DFT results

- InGaZnO4 with an amorphous structure, O atom (bonded to 1 In, 1 Ga and 2 Zn; 2.53 Å from the defect) at interstitial H (charge -1; as H on metal; nearest metals In at 1.8 Å, In at 2.0 Å, Ga at 2.7 Å, Zn at 2.7 Å and Zn at 3.0 Å): r2SCAN (remark: not checked against measurements; a learned potential made the glass; usually not the lowest form at this charge; includes a lasting rearrangement of the glass; without the cell's charged background, about 0.2 eV higher per unit of positive charge; with the core hole its sign may differ) initial-state contribution to the O 1s binding energy shift from the average over O atoms in the defect-free film -0.14 eV, initial-state contribution to the O 1s binding energy shift, referenced to the same atom with no defect present -0.13 eV
- isolated slab with 6 metal-atom layers built from bulk P42/nmc Hf0.5Zr0.5O2 in the (001) orientation, layered order with alternate Hf and Zr planes, 3.6 × 3.6 × 5.2 Å reference cell for indices, 1×2 in-plane repeat, no surface passivation: HSE06 on r²SCAN+rVV10 geometries (remark: not checked against measurements; it may have no barrier to the lower form; only metastable; the k-mesh can miss a band edge) VBM depth below the mean vacuum level of the two faces 8.34 eV, electron affinity E_vac − EC (avg. of both sides) 3.15 eV, theoretical Eg (counting any surface states) 5.2 eV
- aqueous [WOCl2(OH)(H2O)2], distorted octahedral, doublet: B3LYP-D4/C-PCM with no outer waters length of the O–H bond to the most positive H atom 0.975 Å, zero-point energy 177.5 kJ/mol, CN of W 6
- isolated system of one neutral fluorine atom and one neutral zinc atom, for the lowest-energy unrestricted determinant found: scalar-relativistic r²SCAN net unpaired electron count at an internuclear distance of 0.45 Å 1, net unpaired electron count at an internuclear distance of 0.5 Å 1, net unpaired electron count at an internuclear distance of 0.6 Å 1, net unpaired electron count at an internuclear distance of 0.7 Å 1, net unpaired electron count at an internuclear distance of 0.8 Å 1, net unpaired electron count at an internuclear distance of 0.9 Å 1
- Ta in place of Hf paired with N in place of O at the 180° domain wall on (010) in polar orthorhombic (Pca21) HfO2, defect complex of charge 0 at (0, 0, 0) and (0.25, -0.25, 0.25) in the paraelectric parent cell, 3-coordinated O site, one per 53 Å² of wall, tetragonal pattern unreversed, polar layers unshifted, oxygen staying within its cation tetrahedron as the wall advances: LDA on r²SCAN+rVV10 geometries (remark: not checked against measurements; no true barrier, as the top lies below an end in this method) barrier to the wall stepping through the defect in the more favourable direction -0.001 eV, barrier to the wall stepping through the defect in the less favorable direction 0.207 eV
- 3C-silicon carbide (No. 216), titanium in an interstitial position (Ti_i), each chemical potential set to the energy per atom of the pure element: rev-vdW-DF2 with HSE06 band edges (remark: a lower state may be missing; an unsure finite-size correction; not checked against measurements) defect formation energy at mid-gap 5.41 eV, most stable charge state with the Fermi level at midgap 3 e
- aqueous conversion of [Mn(NH3)(OH)(H2O)4]⁺ (octahedral, sextet) to [Mn(NH3)(OH)(H2O)3]⁺ (trigonal bipyramidal, sextet), liquid water as the balancing species: PBE0-D3(BJ)/SMD//B3LYP-D4 with no outer waters (remark: not checked against measurements) standard-state Gibbs free energy change (25 °C) -2.0 kJ/mol
- In at the Σ9 (221)[1-10] symmetric tilt grain boundary in fcc Cu, substituting on the most compressed Cu site, one solute atom per 0.77 nm²: r2SCAN (remark: this method missed its lab check) E_seg vs. substitutional solute in bulk Cu (E_seg < 0: segregation favored) 0.11 eV
- gas-phase DI process e⁻ + InH(NH2)2 → 2e⁻ + InH(NH2)⁺ + NH2: ωB97M-V//ωB97X-D3(BJ) (remark: not checked against measurements; a structure keeps a stray imaginary mode) thermochemical reaction threshold ΔE(0 K) 9.79 eV
- monolayer WS2 on bilayer MoS2 with the bottom-to-top stacking sequence AbA BaB AcA, site letters run upward, cations lowercase and anions uppercase, layers constrained to equal in-plane lattice constants: optB86b-vdW (remark: not checked against measurements) in-plane lattice parameter a 3.164 Å, layer-layer binding energy per vdW interface 25.18 meV/Å², electrostatic potential of the top vacuum region relative to the bottom one -22.7 mV, 2D sheet polarization normal to the plane (positive toward the top) -0.201 pC/m
- gaseous SnH2Me2, name: dihydridodimethyltin: ωB97M-V without VV10//ωB97X-D3(BJ) (remark: not checked against measurements) mean static electronic polarizability volume α′ 10.2 Å^3
- palladium (Pd) (No. 225), carbon interstitial migration: r²SCAN + harmonic transition-state theory (remark: this method missed its lab check on diffusivities; run without spin, though r2SCAN would give the crystal moments) base-10 logarithm of the diffusivity D (m²/s) at 100 °C -23.0, base-10 logarithm of the diffusivity D (m²/s) at 400 °C -15.5, base-10 logarithm of the diffusivity D (m²/s) at 800 °C -12.1, activation energy for diffusion from the Arrhenius slope at 400 °C 1.24 eV, log10 of the diffusion pre-exponential factor D0 (m²/s) at 400 °C -6.2
- SiHF3* → SiF3* + H* on Mo(110): r²SCAN+rVV10//rev-vdW-DF2 (remark: not checked against measurements) energy of reaction with all species adsorbed separately -1.79 eV
- a-HfO2 with a surface OH coverage of 6.7 per nm², reaction SnCl4 → SnCl3* + Cl*, A = 1.19 nm² per cell: ωB97M-V//r²SCAN+rVV10 (remark: not checked against measurements; one patch of a glass that a learned potential made) ΔE, separated reactants → adsorbed products -1.78 eV
- dimerized Si(100)-(2×1) surface saturated with one H atom per dimer atom, reaction Si-H* + GeCl4 → Si-GeCl3* + HCl, A = 1.18 nm² per cell: HSE06-D3(BJ)//r²SCAN+rVV10 (remark: not checked against measurements; other bonds change too) ΔE, separated reactants → adsorbed products -0.69 eV, ΔE, separated reactants → separated products -0.51 eV, desorption energy of the gaseous by-product 0.17 eV
- gas-phase reaction ZnMe(NEt2) → ZnHMe + EtN=CHMe: ωB97M-V//PBE0-D3(BJ) (remark: not checked against measurements) single-step enthalpy barrier at 298 K 170.0 kJ/mol, one-step Gibbs energy of the transition state relative to the reactants at 298 K and 1 bar 170 kJ/mol, one-step Gibbs energy of the transition state relative to the reactants at 500 K and 1 bar 169 kJ/mol, one-step Gibbs energy of the transition state relative to the reactants at 700 K and 1 bar 168 kJ/mol